First-principles data

one C atom filling a single Co vacancy 2.1 Å beneath the Al/Co-terminated (110) facet of CoAl, C displaced from the lattice site after relaxation | rev-vdW-DF2 | height of C above the clean surface's top atoms: -0.83 Å | displacement of C from the lattice site: 2.19 Å | distance from C to the nearest Co: 1.81 Å | distance from C to the nearest Al: 1.98 Å | Bader charge of C: -1.49 e | largest displacement of a host atom: 0.85 Å
C in place of one Si atom in the top plane of the Ru/Si-terminated CsCl-type RuSi(110) surface, C displaced from the lattice site after relaxation | rev-vdW-DF2 | height of C above the clean surface's top atoms: 0.04 Å | displacement of C from the lattice site: 1.26 Å | distance from C to the nearest Ru: 1.92 Å | distance from C to the nearest Si: 2.04 Å | Bader charge of C: -0.91 e | largest displacement of a host atom: 0.42 Å
transition state for diffusion of C into the stepped Mo(321) surface, 1.8 C/nm², most stable subsurface site at depth ≤ 2.15 Å ↔ most stable site at depth 2.15–4.3 Å | rev-vdW-DF2 | height of C above the clean surface's top atoms: -3.72 Å | distance from C to the nearest Mo: 1.98 Å | Bader charge of C: -1.25 e
subsurface carbon occupying an interstitial position in Si-terminated C54-type TiSi2(111), axes a < b < c, 1.5 C atoms/nm², most stable site up to 2.15 Å deep | rev-vdW-DF2 (remark: the clean surface is partly reconstructed; a host atom moved far off its site) | height of C above the clean surface's top atoms: -0.68 Å | distance from C to the nearest Si: 1.82 Å | distance from C to the nearest Ti: 2.03 Å | Bader charge of C: -1.74 e
one C atom filling a single Si vacancy 3.0 Å beneath the Co/Si-terminated (100) facet of CoSi, C displaced from the lattice site after relaxation | rev-vdW-DF2 | height of C above the clean surface's top atoms: -2.30 Å | displacement of C from the lattice site: 0.91 Å | distance from C to the nearest Co: 1.81 Å | distance from C to the nearest Si: 2.21 Å | Bader charge of C: -0.79 e | largest displacement of a host atom: 0.29 Å
substitutional C at a lattice site 2.2 Å below the stepped Rh(211) surface, C displaced from the lattice site after relaxation | rev-vdW-DF2 (remark: metastable, as a structure with a displaced host atom lies lower) | height of C above the clean surface's top atoms: -0.46 Å | displacement of C from the lattice site: 2.13 Å | distance from C to the nearest Rh: 1.94 Å | Bader charge of C: -0.42 e | largest displacement of a host atom: 0.07 Å
C in place of one Al atom 2.5 Å below the Al/Sc-terminated Al3Sc(111) surface, C relaxes off the site | rev-vdW-DF2 | height of C above the clean surface's top atoms: -1.15 Å | displacement of C from the lattice site: 2.29 Å | distance from C to the nearest Al: 2.00 Å | distance from C to the nearest Sc: 2.09 Å | Bader charge of C: -2.61 e | largest displacement of a host atom: 0.27 Å
C_W defect 1.2 Å beneath the Si-terminated surface of tetragonal WSi2(112), C displaced from the lattice site after relaxation | rev-vdW-DF2 (remark: a host atom moved far off its site; metastable, as a structure with a displaced host atom lies lower) | height of C above the clean surface's top atoms: -0.97 Å | displacement of C from the lattice site: 1.28 Å | distance from C to the nearest Si: 1.85 Å | Bader charge of C: -2.45 e | largest displacement of a host atom: 1.47 Å